DFT results

| Formula | System | Method | Remark | Initial-state In 1s binding energy relative to the average for indium in the defect-free film [eV] | In 1s BE shift (initial state only, same atom, defective minus pristine) [eV] |
|---|---|---|---|---|---|
| amorphous InGaZnO_x (In/Ga/Zn molar ratio 3/1/1) | In atom (bonded to 5 O; 3.53 Å from the defect) at interstitial H (charge +1; as a hydroxyl; nearest metals Ga at 2.5 Å, Zn at 2.6 Å, In at 2.7 Å, In at 2.9 Å and In at 3.1 Å) | r2SCAN | not checked against measurements; a learned potential made the glass; without the cell's charged background, about 0.2 eV higher per unit of positive charge; with the core hole its sign may differ | 0.34 | 0.05 |
| amorphous InGaZnO4 quenched at 3 K/ps | In atom (bonded to 6 O; 3.61 Å from the defect) at an O vacancy holding one H (charge +1; as H on metal; the missing O was bonded to 2 In and 1 Ga; nearest metals Ga at 1.9 Å, In at 2.0 Å, In at 2.4 Å, Ga at 3.3 Å and Zn at 3.4 Å) | r2SCAN | not checked against measurements; a learned potential made the glass; without the cell's charged background, about 0.2 eV higher per unit of positive charge; with the core hole its sign may differ | -0.04 | 0.08 |
| amorphous In-Ga-Zn oxide (In:Ga:Zn = 5:1:3) | In atom (bonded to 5 O; 2.90 Å from the defect) at interstitial H (charge +1; as a hydroxyl; nearest metals Zn at 2.2 Å, Ga at 2.4 Å, In at 2.5 Å, In at 2.8 Å and In at 2.9 Å) | r2SCAN | not checked against measurements; a learned potential made the glass; without the cell's charged background, about 0.2 eV higher per unit of positive charge; with the core hole its sign may differ | 0.11 | 0.00 |
| non-crystalline In-Zn oxide of metal composition In:Zn = 5:1 | In atom (bonded to 5 O; to 6 O without the defect; 2.74 Å from the defect) at an O vacancy holding two H (charge 0; as two H on metals; the missing O was bonded to 4 In and 1 Zn; nearest metals Zn at 1.7 Å, In at 2.4 Å, In at 2.6 Å, In at 2.7 Å and In at 2.7 Å) | r2SCAN | not checked against measurements; a learned potential made the glass; with the core hole its sign may differ | 0.39 | 0.11 |
| non-crystalline In-Ga oxide of metal composition In:Ga = 1:1 | In atom (bonded to 6 O; 3.26 Å from the defect) at an O vacancy (charge +2; the missing O was bonded to 2 In and 1 Ga; nearest metals In at 2.1 Å, Ga at 2.5 Å, In at 2.6 Å, In at 3.2 Å and In at 3.3 Å) | r2SCAN | not checked against measurements; a learned potential made the glass; includes a lasting rearrangement of the glass; without the cell's charged background, about 0.2 eV higher per unit of positive charge; with the core hole its sign may differ | 0.17 | 0.31 |
| amorphous InGaZnO_x (In/Ga/Zn molar ratio 10/1/1) | In atom (bonded to 5 O; 3.55 Å from the defect) at interstitial H (charge -1; as a hydroxyl; nearest metals Zn at 2.5 Å, In at 2.6 Å, In at 2.7 Å, In at 3.4 Å and In at 3.6 Å) | r2SCAN | not checked against measurements; a learned potential made the glass; it may ionize in a larger cell; metals trap two of the electrons, and in HSE06 such forms are almost never as stable as charge +1; includes a lasting rearrangement of the glass; without the cell's charged background, about 0.2 eV higher per unit of positive charge; with the core hole its sign may differ | 0.01 | -0.06 |
| amorphous In-Ga-Zn oxide (In:Ga:Zn = 5:1:6) | In atom (bonded to 4 O; 3.94 Å from the defect) at an O vacancy holding two H (charge +2; as one H on metal and a hydroxyl; the missing O was bonded to 2 In and 1 Ga; nearest metals Ga at 1.7 Å, In at 2.1 Å, Zn at 3.2 Å, In at 3.3 Å and Zn at 3.4 Å) | r2SCAN | not checked against measurements; a learned potential made the glass; without the cell's charged background, about 0.2 eV higher per unit of positive charge; with the core hole its sign may differ | 0.40 | -0.17 |
| amorphous InGaZnO_x (In/Ga/Zn molar ratio 4/2/3) | In atom (bonded to 4 O; to 5 O without the defect; 2.57 Å from the defect) at an O vacancy holding two H (charge +2; as one H on metal and a hydroxyl; the missing O was bonded to 4 In; nearest metals In at 2.1 Å, In at 2.3 Å, In at 2.6 Å, In at 2.6 Å and In at 3.3 Å) | r2SCAN | not checked against measurements; a learned potential made the glass; without the cell's charged background, about 0.2 eV higher per unit of positive charge; with the core hole its sign may differ | 0.22 | 0.47 |
| amorphous InGaZnO_x (In/Ga/Zn molar ratio 1/1/2) | In atom (bonded to 5 O; to 6 O without the defect; 2.34 Å from the defect) at an O vacancy (charge 0; the missing O was bonded to 2 In and 2 Zn; nearest metals Zn at 1.7 Å, In at 1.7 Å, In at 2.3 Å, Zn at 3.0 Å and Ga at 3.5 Å) | r2SCAN | not checked against measurements; a learned potential made the glass; the structure isn't a minimum in HSE06; with the core hole its sign may differ | 0.74 | 0.35 |
| amorphous InGaZnO_x (In/Ga/Zn molar ratio 2/2/1) | In atom (with a share of the trapped electrons; neighbours O at 2.14, 2.17 and 2.20 Å; nearest metal Ga at 2.71 Å; 5.78 Å from the defect) at interstitial H (charge -1; as a hydroxyl; nearest metals Zn at 2.5 Å, In at 2.7 Å, Zn at 2.7 Å, In at 3.0 Å and Ga at 3.1 Å) | r2SCAN | not checked against measurements; a learned potential made the glass; metals trap two of the electrons, and in HSE06 such forms are almost never as stable as charge +1; without the cell's charged background, about 0.2 eV higher per unit of positive charge; with the core hole its sign may differ | 0.34 | -0.19 |
| amorphous InGaZnO_x (In/Ga/Zn molar ratio 2/1/1) | In atom (neighbours O at 2.10, 2.12, 2.12, 2.23, 2.42 and 2.52 Å; nearest metal Zn at 3.27 Å; 3.18 Å from the defect) at interstitial H (charge +1; as a hydroxyl; nearest metals Zn at 2.5 Å, In at 2.7 Å, In at 2.8 Å, In at 3.2 Å and In at 3.2 Å) | r2SCAN | not checked against measurements; a learned potential made the glass; without the cell's charged background, about 0.2 eV higher per unit of positive charge; with the core hole its sign may differ | 0.07 | 0.32 |
| amorphous InGaZnO_x (In/Ga/Zn molar ratio 1/3/2) | In atom (bonded to 5 O; 2.65 Å from the defect) at an O vacancy (charge +2; the missing O was bonded to 1 In and 2 Ga; nearest metals Ga at 2.2 Å, In at 2.6 Å, Ga at 3.0 Å, Zn at 3.4 Å and In at 3.5 Å) | r2SCAN | not checked against measurements; a learned potential made the glass; includes a lasting rearrangement of the glass; without the cell's charged background, about 0.2 eV higher per unit of positive charge; with the core hole its sign may differ | 0.54 | 0.24 |
| amorphous In-Zn oxide (In:Zn = 1:1) | In atom (bonded to 5 O; 2.98 Å from the defect) at interstitial H (charge +1; as a hydroxyl; nearest metals Zn at 2.2 Å, Zn at 2.4 Å, Zn at 2.5 Å, In at 2.6 Å and In at 2.7 Å) | r2SCAN | not checked against measurements; a learned potential made the glass; includes a lasting rearrangement of the glass; without the cell's charged background, about 0.2 eV higher per unit of positive charge; with the core hole its sign may differ | 0.18 | 0.06 |
| amorphous InGaZnO_x (In/Ga/Zn molar ratio 1/2/1) | In atom (neighbours O at 2.13, 2.14, 2.18, 2.21, 2.21 and 2.46 Å; nearest metal Zn at 3.22 Å; 2.63 Å from the defect) at interstitial H (charge +1; as a hydroxyl; nearest metals Zn at 2.4 Å, In at 2.6 Å, In at 2.6 Å, Ga at 2.9 Å and Ga at 3.0 Å) | r2SCAN | not checked against measurements; a learned potential made the glass; without the cell's charged background, about 0.2 eV higher per unit of positive charge; with the core hole its sign may differ | 0.31 | 0.41 |
| amorphous InGaZnO_x (In/Ga/Zn molar ratio 3/1/2) | In atom (bonded to 6 O; to 5 O without the defect; 2.81 Å from the defect) at interstitial H (charge +1; as a hydroxyl; nearest metals Zn at 2.5 Å, Ga at 2.5 Å, In at 2.6 Å, In at 2.8 Å and In at 2.9 Å) | r2SCAN | not checked against measurements; a learned potential made the glass; without the cell's charged background, about 0.2 eV higher per unit of positive charge; with the core hole its sign may differ | -0.09 | 0.10 |
| non-crystalline In-Zn oxide of metal composition In:Zn = 2:1 | In atom (bonded to 5 O; 3.17 Å from the defect) at an O vacancy (charge +2; the missing O was bonded to 3 In and 1 Zn; nearest metals Zn at 1.9 Å, In at 2.3 Å, In at 2.6 Å, In at 2.7 Å and In at 3.2 Å) | r2SCAN | not checked against measurements; a learned potential made the glass; without the cell's charged background, about 0.2 eV higher per unit of positive charge; with the core hole its sign may differ | 0.06 | 0.15 |
| amorphous In-Ga-Zn oxide (In:Ga:Zn = 4:1:1) | In atom (bonded to 6 O; 3.45 Å from the defect) at interstitial H (charge +1; as a hydroxyl; nearest metals In at 2.4 Å, In at 2.8 Å, In at 2.8 Å, In at 2.9 Å and Ga at 3.0 Å) | r2SCAN | not checked against measurements; a learned potential made the glass; without the cell's charged background, about 0.2 eV higher per unit of positive charge; with the core hole its sign may differ | 0.49 | -0.09 |
| non-crystalline In-Ga oxide of metal composition In:Ga = 3:1 | In atom (bonded to 5 O; 3.16 Å from the defect) at an O vacancy holding two H (charge +2; as one H on metal and a hydroxyl; the missing O was bonded to 3 In; nearest metals In at 1.8 Å, In at 2.2 Å, In at 2.3 Å, In at 3.7 Å and In at 3.7 Å) | r2SCAN | not checked against measurements; a learned potential made the glass; without the cell's charged background, about 0.2 eV higher per unit of positive charge; with the core hole its sign may differ | 0.15 | 0.10 |
| amorphous InGaZnO_x (In/Ga/Zn molar ratio 2/3/1) | In atom (bonded to 5 O and 1 H; to 6 O without the defect; 1.92 Å from the defect) at an O vacancy holding one H (charge +1; as H on metal; the missing O was bonded to 2 In, 1 Ga and 1 Zn; nearest metals Ga at 1.8 Å, In at 2.1 Å, Zn at 2.5 Å, In at 2.5 Å and In at 3.6 Å) | r2SCAN | not checked against measurements; a learned potential made the glass; without the cell's charged background, about 0.2 eV higher per unit of positive charge; with the core hole its sign may differ | 0.59 | 0.43 |
| non-crystalline In2O3 | In atom (neighbours O at 2.11, 2.15, 2.21, 2.25 and 2.31 Å; H at 1.90 Å; nearest metal In at 3.18 Å; 1.9 Å from the defect) at interstitial H (charge -1; as H on metal; nearest metals In at 1.9 Å, In at 2.0 Å, In at 2.8 Å, In at 2.8 Å and In at 3.1 Å) | r2SCAN | not checked against measurements; a learned potential made the glass; usually not the lowest form at this charge; includes a lasting rearrangement of the glass; without the cell's charged background, about 0.2 eV higher per unit of positive charge; with the core hole its sign may differ | 0.01 | -0.16 |
| amorphous In-Zn oxide (In:Zn = 1:3) | In atom (bonded to 5 O; 2.71 Å from the defect) at an O vacancy holding one H (charge +1; as H on metal; the missing O was bonded to 2 In and 1 Zn; nearest metals Zn at 1.8 Å, In at 2.1 Å, Zn at 2.7 Å, In at 2.7 Å and Zn at 2.9 Å) | r2SCAN | not checked against measurements; a learned potential made the glass; includes a lasting rearrangement of the glass; without the cell's charged background, about 0.2 eV higher per unit of positive charge; with the core hole its sign may differ | 0.11 | 0.42 |
| amorphous InGaZnO_x (In/Ga/Zn molar ratio 1/1/4) | In atom (bonded to 5 O; to 6 O without the defect; 2.59 Å from the defect) at interstitial H (charge +1; as a hydroxyl; nearest metals Ga at 2.4 Å, Zn at 2.6 Å, In at 2.6 Å, Ga at 3.1 Å and Ga at 3.5 Å) | r2SCAN | not checked against measurements; a learned potential made the glass; without the cell's charged background, about 0.2 eV higher per unit of positive charge; with the core hole its sign may differ | 0.49 | 0.47 |